Computed values

Crystal  System  Theory  O 2p share of the orbital emptied by vertical ionization [%]  H 1s share of the orbital emptied by vertical ionization [%]  C 2p share of the orbital emptied by vertical ionization [%]  Root-mean-square radius of the orbital emptied by vertical ionization [Å]
gaseous La(OEt)3  name: triethoxolanthanum  ωB97M-V//ωB97X-D3(BJ)  73  16  6  1.6